Calculated properties

## ScNi5Ge2 in Immm
r²SCAN results
4p-projected electron count per Ge site in the occupied bands: 3.2
occupied Ge 4p band centre relative to E<sub>F</sub>: -4.30 eV